Computed values

titanium monosilicide in Cmmm, no. 65 | r2SCAN (remark: doubtful: a label or description may not fit the structure that was computed) | V/N 14.4 Å³/atom
MgSc4Ag5(110) surface in P4/mmm, no. 123, 9.4 Å thick film | HSEsol | work function Φ 3.72 eV